Simulation summary

According to r2SCAN, Pt<sub>5</sub>InGa in P4/mmm, tetragonal has a mean Bader effective charge Q<sub>B</sub> of Pt of -0.41 e, a mean Bader effective charge Q<sub>B</sub> of In of 1.18 e and a mean Bader effective charge Q<sub>B</sub> of Ga of 0.88 e.
At the r²SCAN+rVV10 level, K<sub>3</sub>TiCl<sub>7</sub> in Cm, monoclinic shows a computed band gap E<sub>g</sub> of 2.17 eV.
At the r2SCAN level, TaPd<sub>4</sub>In in C2/m, monoclinic shows a plasma frequency of 4.39 eV, a root-mean-square Fermi velocity of 4.62 ×10⁵ m/s, an interconnect figure of merit ρλ of 13.1 ×10⁻¹⁶ Ω m², a minimum plasma frequency of 3.55 eV, a maximum plasma frequency of 4.81 eV and a product of resistivity and electron mean free path along the most favourable axis of 11.3 ×10⁻¹⁶ Ω m².
At the r2SCAN level, MoGe in P2<sub>1</sub>3, cubic shows an absolute value of eQV_zz/h at the germanium nucleus of 38.1 MHz and a highest nuclear quadrupole resonance frequency of germanium of 6.35 MHz.
At the r2SCAN level, TiTa5C4 in C2/m shows an unscreened Drude plasma frequency ħω_p of 3.31 eV, a minimum unscreened plasma energy over polarizations of 2.37 eV, a lowest plasmon frequency of 23.20 eV, a percentage of solar radiation absorbed by an opaque slab of 47 %, a VLT (10 nm film) of 23 % and a hyperbolic window width of 0.00 eV.
At the r2SCAN level, CaIn<sub>3</sub>Sn<sub>2</sub> in Cmmm, orthorhombic shows an absorption cross section per unit volume of a small sphere in water from 400 to 700 nm of 6.9 μm²/μm³ and an absorption cross section per unit volume of a small sphere in water from 700 to 1350 nm of 1.5 μm²/μm³.
According to r2SCAN, La<sub>2</sub>Mg<sub>4</sub>PdAu in Amm2, orthorhombic has a mean Bader effective charge Q<sub>B</sub> of La of 1.18 e, a mean Bader effective charge Q<sub>B</sub> of Mg of 0.94 e, a mean Bader effective charge Q<sub>B</sub> of Pd of -3.12 e and a mean Bader effective charge Q<sub>B</sub> of Au of -3.01 e.
At the r²SCAN+rVV10 level, C15H9N3O2 in P-1 shows a Bader volume averaged over C sites of 9.2 Å^3, a Bader volume averaged over H sites of 6.0 Å^3, a Bader volume averaged over O sites of 17.2 Å^3 and a Bader volume averaged over N sites of 13.3 Å^3.
At the r2SCAN level, SrMg<sub>2</sub>Ir<sub>2</sub>B in P4/mmm, tetragonal shows a mean Bader effective charge Q<sub>B</sub> of Sr of 1.26 e, a mean Bader effective charge Q<sub>B</sub> of Mg of 1.30 e, a mean Bader effective charge Q<sub>B</sub> of Ir of -1.49 e and a mean Bader effective charge Q<sub>B</sub> of B of -0.11 e.
According to r2SCAN, RuZn<sub>2</sub>Ga in P2<sub>1</sub>/m, monoclinic has a number of 4p electrons per gallium atom in filled states of 2.6 and a barycentre of the filled part of the Ga 4p band referenced to the Fermi energy of -4.33 eV.
At the r2SCAN level, ScNb4Mn5 in P4/mmm shows a reflectance at 450 nm of 57 %, a reflectance at 550 nm of 57 %, a reflectance at 633 nm of 59 % and a reflectance at 650 nm of 59 %.
At the HSE06 level, ScOF in P21/c shows a computed smallest direct gap of 6.58 eV and a computed E<sub>gap</sub> with SO coupling of 6.54 eV.
According to r²SCAN+rVV10 shifted to the HSE06 gap, Cs2NbCl5F in I4mm has a computed energy difference ΔE (absorption onset minus band gap) of 1.05 eV, a photon energy hν at the 10 per micron onset of direct absorption of 3.15 eV, a direct-transition absorption coefficient α(589 nm) of 0.00 per μm and an ideal PCE at 0.5 μm absorber thickness (direct transitions only) of 1.8 %.
According to r2SCAN, Sr<sub>2</sub>Ru<sub>3</sub>B<sub>5</sub> in C2, monoclinic has a maximum ρλ over the transport axes of 53.4 ×10⁻¹⁶ Ω m².
At the r2SCAN level, Y2RuB6 in Pbam shows an ε<sub>2</sub>^inter(0.5 eV) of 11, an ε<sub>2</sub>^inter(0.75 eV) of 6.9, an ε<sub>2</sub>^inter(1 eV) of 12, an ε<sub>2</sub>^inter(1.25 eV) of 12, an ε<sub>2</sub>^inter(1.5 eV) of 16 and an ε<sub>2</sub>^inter(2 eV) of 18.
According to r²SCAN+rVV10, C<sub>3</sub>H<sub>18</sub>N<sub>3</sub>Na<sub>3</sub>O<sub>9</sub>S<sub>3</sub> in R-3, rhombohedral has a bulk modulus B<sub>0</sub> of 25 GPa.